{"formula": "amorphous InGaZnO4 with a low mass density of 5.24 g cm⁻³", "case": "Ga atom (bonded to 4 O; 3.32 Å from the defect) at an O vacancy holding two H (charge 0; as two H on metals; the missing O was bonded to 2 In and 2 Zn; nearest metals Zn at 2.1 Å, In at 2.2 Å, Zn at 2.6 Å, In at 3.2 Å and Ga at 3.4 Å)", "xc": "r2SCAN", "remark": "not checked against measurements; a learned potential made the glass; includes a lasting rearrangement of the glass; with the core hole its sign may differ", "initial-state Ga 1s binding energy relative to the average for gallium in the defect-free film [eV]": 0.34, "Ga 1s BE shift (initial state only, same atom, defective minus pristine) [eV]": 0.07}
{"formula": "amorphous In-Ga-Zn-O (In:Ga:Zn = 1:3:2)", "case": "Ga atom (bonded to 4 O; 2.41 Å from the defect) at interstitial H (charge -1; as a hydroxyl; nearest metals Ga at 2.4 Å, Ga at 2.5 Å, Zn at 2.6 Å, Zn at 2.7 Å and In at 2.8 Å)", "xc": "r2SCAN", "remark": "not checked against measurements; a learned potential made the glass; metals trap two of the electrons, and in HSE06 such forms are almost never as stable as charge +1; without the cell's charged background, about 0.2 eV higher per unit of positive charge; with the core hole its sign may differ", "initial-state Ga 1s binding energy relative to the average for gallium in the defect-free film [eV]": 0.06, "Ga 1s BE shift (initial state only, same atom, defective minus pristine) [eV]": 0.32}
{"formula": "amorphous Ga2O3", "case": "Ga atom (bonded to 4 O; 2.78 Å from the defect) at interstitial H (charge +1; as a hydroxyl; nearest metals Ga at 2.4 Å, Ga at 2.5 Å, Ga at 2.8 Å, Ga at 3.3 Å and Ga at 3.3 Å)", "xc": "r2SCAN", "remark": "not checked against measurements; a learned potential made the glass; includes a lasting rearrangement of the glass; without the cell's charged background, about 0.2 eV higher per unit of positive charge; with the core hole its sign may differ", "initial-state Ga 1s binding energy relative to the average for gallium in the defect-free film [eV]": 0.14, "Ga 1s BE shift (initial state only, same atom, defective minus pristine) [eV]": 0.15}
{"formula": "In-Ga-O in the amorphous phase (In:Ga at. ratio 1:5)", "case": "Ga atom (bonded to 4 O; to 5 O without the defect; 3.12 Å from the defect) at interstitial H (charge -1; as a hydroxyl; nearest metals Ga at 2.5 Å, In at 2.6 Å, Ga at 2.7 Å, Ga at 3.0 Å and Ga at 3.1 Å)", "xc": "r2SCAN", "remark": "not checked against measurements; a learned potential made the glass; metals trap two of the electrons, and in HSE06 such forms are almost never as stable as charge +1; without the cell's charged background, about 0.2 eV higher per unit of positive charge; with the core hole its sign may differ", "initial-state Ga 1s binding energy relative to the average for gallium in the defect-free film [eV]": -0.38, "Ga 1s BE shift (initial state only, same atom, defective minus pristine) [eV]": -0.01}